Relaxed structures from a DFT study of gaseous Ti(NMe2)3(OSiH3); name: tris(dimethylamido)(siloxo)titanium

They can include metastable forms and fragments. An ion may have rearranged or come apart. Learned potentials proposed many of the starting structures.

The neutral form of Ti(NMe2)3(OSiH3) (6 C, 21 H, 3 N, 1 O, 1 Si and 1 Ti atoms, singlet), relaxed in ωB97X-D3(BJ):
33
pbc="F F F"
Ti 0.036 0.2 -0.053
C 1.618 -2.077 -1.275
N 0.727 -0.943 -1.371
C 0.353 -0.599 -2.731
H 2.558 -1.905 -1.834
H 1.871 -2.268 -0.222
H 1.151 -2.993 -1.688
H -0.314 0.281 -2.738
H -0.186 -1.429 -3.227
H 1.236 -0.349 -3.35
C 2.249 0.198 1.683
N 0.872 -0.245 1.568
C 0.366 -0.906 2.749
H 2.938 -0.653 1.851
H 2.383 0.914 2.517
H 2.571 0.706 0.758
H 0.42 -0.249 3.639
H -0.683 -1.197 2.597
H 0.946 -1.821 2.979
C -2.535 0.73 0.959
N -1.789 -0.201 0.132
C -2.597 -1.246 -0.454
H -1.867 1.51 1.364
H -3.01 0.22 1.819
H -3.332 1.242 0.385
H -1.972 -1.9 -1.078
H -3.406 -0.83 -1.086
H -3.077 -1.87 0.325
Si 0.495 3.541 -0.845
O 0.3 1.975 -0.486
H 1.854 4.01 -0.45
H -0.509 4.379 -0.13
H 0.333 3.774 -2.308

The cation of Ti(NMe2)3(OSiH3) (6 C, 21 H, 3 N, 1 O, 1 Si and 1 Ti atoms, charge +1, doublet), relaxed in ωB97X-D3(BJ):
33
pbc="F F F"
Ti -0.038 0.363 0.084
C 1.7 -0.626 -2.257
N 0.702 -1.023 -1.295
C 0.334 -2.415 -1.327
H 1.347 -0.854 -3.279
H 1.918 0.446 -2.173
H 2.625 -1.209 -2.095
H -0.417 -2.639 -0.559
H 1.229 -3.047 -1.18
H -0.079 -2.666 -2.322
C 2.178 1.078 1.911
N 1.169 0.129 1.459
C 1.156 -1.13 2.191
H 3.189 0.646 1.817
H 2.013 1.34 2.97
H 2.129 1.998 1.313
H 0.899 -0.973 3.253
H 0.417 -1.826 1.761
H 2.145 -1.618 2.142
C -2.739 0.269 -0.559
N -1.77 -0.175 0.443
C -2.384 -0.866 1.566
H -2.236 0.789 -1.392
H -3.473 0.967 -0.123
H -3.284 -0.593 -0.982
H -1.635 -1.122 2.326
H -2.881 -1.794 1.232
H -3.146 -0.226 2.043
Si -0.225 3.405 -1.414
O 0.147 1.946 -0.71
H -1.667 3.402 -1.762
H 0.6 3.54 -2.638
H 0.079 4.483 -0.447

The anion of Ti(NMe2)3(OSiH3) (6 C, 21 H, 3 N, 1 O, 1 Si and 1 Ti atoms, charge -1, doublet), relaxed in ωB97X-D3(BJ):
33
pbc="F F F"
Ti 0.344 0.171 0.219
C -0.652 -2.652 -0.222
N -0.906 -1.352 0.345
C -2.114 -1.336 1.13
H -1.459 -2.976 -0.921
H -0.567 -3.449 0.552
H 0.293 -2.642 -0.789
H -2.263 -0.339 1.577
H -2.094 -2.075 1.963
H -3.019 -1.57 0.522
C -0.105 3.08 0.757
N -0.713 1.848 0.33
C -2.012 2.058 -0.247
H -0.698 3.599 1.547
H 0.023 3.816 -0.072
H 0.895 2.887 1.185
H -1.991 2.745 -1.127
H -2.439 1.1 -0.59
H -2.737 2.504 0.476
C 2.583 0.657 -1.71
N 1.298 0.039 -1.518
C 0.72 -0.4 -2.759
H 2.998 0.992 -0.742
H 3.332 -0.039 -2.157
H 2.545 1.548 -2.383
H 1.34 -1.173 -3.273
H 0.587 0.429 -3.494
H -0.275 -0.844 -2.582
Si 1.405 -1.304 2.764
O 1.534 -0.07 1.75
H 1.583 -2.651 2.129
H 0.104 -1.364 3.507
H 2.462 -1.234 3.833

The neutral form of Ti(NMe2)2(OSiH3) (4 C, 15 H, 2 N, 1 O, 1 Si and 1 Ti atoms, doublet), relaxed in ωB97X-D3(BJ):
24
pbc="F F F"
Ti 0.109 -0.066 -0.229
C -0.63 1.527 2.228
N -0.258 1.471 0.829
C -0.137 2.789 0.229
H -1.625 1.993 2.371
H 0.101 2.115 2.816
H -0.665 0.517 2.665
H 0.16 2.711 -0.829
H 0.626 3.403 0.745
H -1.096 3.343 0.267
C 0.193 -2.97 -0.408
N -0.301 -1.831 0.348
C -1.106 -2.222 1.486
H 0.789 -2.633 -1.271
H -0.637 -3.593 -0.794
H 0.838 -3.621 0.214
H -0.524 -2.816 2.218
H -1.503 -1.338 2.008
H -1.973 -2.836 1.175
Si 1.533 0.814 -3.223
O 0.901 0.152 -1.879
H 0.859 0.278 -4.438
H 1.358 2.295 -3.208
H 2.988 0.518 -3.319

The cation of Ti(NMe2)2(OSiH3) (4 C, 15 H, 2 N, 1 O, 1 Si and 1 Ti atoms, charge +1, singlet), relaxed in ωB97X-D3(BJ):
24
pbc="F F F"
Ti 0.597 0.063 0.048
C -0.397 1.326 2.338
N -0.024 1.522 0.939
C -0.172 2.888 0.445
H -1.479 1.477 2.488
H 0.155 2.031 2.981
H -0.141 0.305 2.673
H 0.139 2.947 -0.607
H 0.447 3.58 1.04
H -1.225 3.206 0.521
C 0.116 -2.6 -0.618
N -0.255 -1.54 0.329
C -1.303 -1.954 1.256
H 0.915 -2.264 -1.298
H -0.752 -2.893 -1.23
H 0.481 -3.485 -0.073
H -0.95 -2.784 1.89
H -1.614 -1.122 1.899
H -2.185 -2.301 0.693
Si 1.546 0.32 -3.213
O 1.178 0.403 -1.577
H 1.432 -1.101 -3.617
H 0.564 1.162 -3.928
H 2.928 0.816 -3.38

The anion of Ti(NMe2)2(OSiH3) (4 C, 15 H, 2 N, 1 O, 1 Si and 1 Ti atoms, charge -1, triplet), relaxed in ωB97X-D3(BJ):
24
pbc="F F F"
Ti -0.382 -0.326 -0.922
C 0.627 1.318 1.372
N -0.273 1.283 0.249
C -0.956 2.538 0.082
H 0.101 1.515 2.337
H 1.413 2.103 1.277
H 1.144 0.348 1.478
H -1.619 2.5 -0.799
H -0.255 3.393 -0.067
H -1.59 2.804 0.962
C -0.282 -3.285 -0.201
N -0.714 -1.965 0.169
C -1.401 -1.96 1.434
H 0.25 -3.264 -1.169
H -1.127 -4.006 -0.307
H 0.419 -3.734 0.544
H -0.762 -2.342 2.266
H -1.705 -0.934 1.699
H -2.32 -2.592 1.432
Si 1.855 1.3 -2.348
O 0.908 0.004 -2.348
H 2.775 1.287 -3.541
H 1.131 2.61 -2.438
H 2.765 1.405 -1.161
